* α-cristobalite SiO2(101) with 2.4 –OSiMe3 and 2.4 OH per square nanometre, reaction O-H* + InMe3 → O-InMe2* + CH4 (first ligand exchange), 1.63 nm² surface cell: transition-state theory on r2SCAN+rVV10 (remark: this method missed its lab check on barriers) log10 of the rate constant (s⁻¹) for reaction from the adsorbed state at 300 °C 7.1, log10 of the rate constant (s⁻¹) for reaction from the adsorbed state at 400 °C 7.9
* NH2/H-terminated Si(100)-(2×1) (one of each per dimer, all NH2 on one side of the row), etch step (*Si)2(*SiH)Si(NH2) + HBr(g) → (*Si)2SiBr(NH2) + *SiH2 (HBr breaking the Si-Si dimer bond), 1.18 nm² supercell: transition-state theory on RPBE//r2SCAN+rVV10 (remark: r2SCAN+rVV10 missed its lab check on barriers; a higher saddle may lie on the way; a proton is already shared or passed in the adsorbed state) log10 of the rate constant in s⁻¹ for reaction from the adsorbed state at 25 °C -7.4, log10 of the rate constant in s⁻¹ for reaction from the adsorbed state at 250 °C 1.7, log10 of the rate constant in s⁻¹ for reaction from the adsorbed state at 600 °C 6.7
* β-Si3N4(0001) terminated with 6.0 NH2 and 6.0 NH groups per nm², reaction N-H* + PO(OMe)3 → N-PO(OMe)2* + MeOH (first ligand exchange), 1.50 nm² surface cell: transition-state theory on rev-vdW-DF2//r2SCAN+rVV10 (remark: r2SCAN+rVV10 missed its lab check on barriers) log10 of the rate constant (s⁻¹) for reaction from the adsorbed state at 100 °C -7.8, log10 of the rate constant (s⁻¹) for reaction from the adsorbed state at 200 °C -3.6, log10 of the rate constant (s⁻¹) for reaction from the adsorbed state at 300 °C -0.9, log10 of the rate constant (s⁻¹) for reaction from the adsorbed state at 400 °C 1.0